monoclinic La2TaNbO8 [C2, No. 5], under biaxial strain of +1.6% in the (100) plane / evGW0@r2SCAN / calculated band gap 6.10 eV
monoclinic ordered ZnS0.5Se0.5 [Cm, No. 8] / GW (G₀W₀@PBE) / calculated band gap 2.83 eV
A15 Nb3In, +2% (001) biaxial strain, out-of-plane dimension fixed / HSE06 / calculated band gap 0.00 eV; vs measured: unstrained Nb3In (Pm-3n): band gap = 0 eV (a metal, no gap)
orthorhombic PtSbSe [Pmn2_1, No. 31] / MS-PBEl / calculated band gap 0.00 eV
Li2MgGeTe4 [I-4] / HSE06 / calculated band gap 1.96 eV
PbSiGe2 [Amm2], -0.8% uniaxial strain along [100] / WC / calculated band gap 0.00 eV
monoclinic TiNiAl6 [C2, No. 5] / HSE06 / calculated band gap 0.00 eV
BaCa3O4 [Cmmm], at 3 GPa / HSE06 / calculated band gap 4.28 eV
triclinic AlTaO4 (aluminum tantalate) [P1, No. 1], lattice parameters set to GaTaO4 values / HSE06 / calculated band gap 4.54 eV
trigonal TaWSn2S8 [P3m1, No. 156], lattice parameters set to TaWV2S8 values / r²SCAN / calculated band gap 0.00 eV
triclinic ordered Hf0.125Ti0.875O2 [P1, No. 1], -2% [001] uniaxial strain / HSEsol / calculated band gap 3.82 eV
KNaMnH6 [P4/nmm] / LDA / calculated band gap 1.46 eV
rhombohedral Hf2BiAs [R-3m, No. 166] / HSE06 / calculated band gap 0.00 eV
monoclinic Co8BC3 [C2/m, No. 12], magnetic ordering: ferromagnetic / PBEsol / calculated band gap 0.00 eV
monoclinic CrMn2Cl6 [C2/m, No. 12] / HSE06 / calculated band gap 2.65 eV
tetragonal Sc4TiCd5 [P4/mmm, No. 123] / PBEsol+SOC / calculated band gap 0.00 eV